DFT results

With ωB97M-V//r2SCAN+rVV10, we obtain for the etch step (*Si)2SiF2 + HF(g) + HF(g) → (*Si)SiF3 + *SiH + HF(g) (HF breaking the Si-Si back bond, with a second HF as the proton's relay; once the site has reacted with 1 HF) on Si(111), with one H on each top Si atom (1.15 nm² cell) (remark: r2SCAN+rVV10 missed its lab check on barriers) an intrinsic barrier from the adsorbed state of 1.67 eV, a saddle-point energy relative to the separated reactants of 1.01 eV and a transition-state energy relative to the adsorbed products of 2.54 eV.
Calculations on the reaction O-H* + Hf(MeCp)2Me2 → O-Hf(MeCp)Me2* + MeCpH (Hf(MeCp)2Me2 = dimethylbis(methylcyclopentadienyl)hafnium) on methylated amorphous SiO2 (a model of SiOCH), with 2.8 Si-CH3 and 1.4 OH per nm² (1.45 nm² cell) with HSE06-D3(BJ)//r2SCAN+rVV10 (remark: r2SCAN+rVV10 missed its lab check on barriers; one patch of a glass that a learned potential made; the slab may have a lower form) yield a transition-state energy relative to the adsorbed state of 1.39 eV and a ΔE‡ relative to the separated reactants of 0.44 eV.